| formula | space group | system | theory | remark | result |
|---|---|---|---|---|---|
| Hf4Ru3Co | Pmmm | -0.5% biaxial strain in the (001) plane | DFT-r2SCAN | - | magnetic moment 0.16 μ_B/atom |
| HfScIr<sub>2</sub> | #131 | - | DFT-PBEsol | doubtful: the cells may differ in a second way, such as a distortion that only some of them made, so their differences needn't come from the stated change | electronic DOS in a window of about ±0.4 eV centered on the Fermi energy 0.692 states/eV per atom |
| Mo<sub>2</sub>RhCu<sub>5</sub> | #38 | - | PET-OMat-S (machine-learned potential) | - | formation energy 0.25 eV atom⁻¹ |
| MgSn<sub>2</sub>HgSe<sub>4</sub> | #10 | - | DFT-r2SCAN | - | lattice parameter a 7.096 Å; cell parameter along the b axis 4.098 Å; lattice constant c 7.273 Å; theoretical density 6.523 g/cc; average nearest-neighbor distance 2.855 Å |
| NbRu<sub>2</sub>Ni<sub>3</sub>Al<sub>4</sub> | #99 | - | WC | - | calculated band-gap energy 0.00 eV |
| Ca<sub>4</sub>ZnO<sub>5</sub> | #79 | (001) biaxial strain, ε = +0.5% | rigid-ion Morse (force field) | - | volume per atom 12.9 A^3/atom |
| HfIrAg | #63 | lattice fixed to that of HfIrCu | DFT-HSE06 | - | calculated band-gap energy 0.00 eV |
| Nb<sub>5</sub>W<sub>4</sub> | #164 | - | DFT-r2SCAN | - | calculated band-gap energy 0.00 eV |